First-principles data

| formula | symmetry | system | method | remark | result |
|---|---|---|---|---|---|
| TaSi3C4 | Amm2 | - | HSE06 | doubtful: it includes the strain energy of another functional's geometry | ΔE_f 0.0 eV per atom |
| Fe-Pt-Zn-Ni compound Fe5PtZnNi3 | P4mm | - | PBEsol | - | cell volume per atom 12 A^3/atom |
| GeSn5N8 | F-43m | - | PBEsol | - | cell volume per atom 13 A^3/atom |
| Ag4Cl2IBr | I-4 | - | GFN1-xTB (tight binding) | - | conduction-band effective mass 0.69 mₑ |
| copper zirconium fluoride CuZrF6 | R-3 | - | rev-vdW-DF2 | - | density of electronic states g(E) within roughly 0.2 eV on either side of the Fermi level 0.581 states/eV per atom; spin polarization ratio near the Fermi energy -100 %; maximum local spin moment 0.768 μ_B; ΔE relative to P-3 -78.31 meV/atom |
| Nb-Cr-Mo compound NbCr4Mo2 | R-3m | - | MACE-MPA-0 (machine-learned potential) | - | cell volume per atom 14 A^3/atom |
| wurtzite LiBr | P63mc | - | WC | - | conduction-band effective mass 0.39 mₑ |
| strontium nickel tin silicide Sr2Ni2SnSi3 | Cm | uniaxial strain ∥ [100]: +0.75% | HSE06 | - | density of electronic states g(E) within roughly 0.4 eV on either side of the Fermi level 0.321 states/eV per atom; E_strain 0.403 meV/atom; uniaxial stress σ (positive in tension) 0.850 GPa |
| SnGeSSe3 | P21/m | under biaxial strain of +1.5% in the (100) plane | LDA | - | calculated bandgap energy 0.3 eV |
| TiFeIr6 | P-6m2 | - | PBEsol | not the ground state | aggregate shear-wave velocity V_S 2.952 km/s; Θ_D (elastic) 408.8 K |
| AgPbOBr | P4/nmm | at a pressure of 1 GPa | DD-RSH-CAM | - | calculated direct band gap 1.986 eV |
| AlB3As4 | R3m | +2% uniaxial strain along [1-100] | PBEsol | - | cell volume per atom 16 A^3/atom |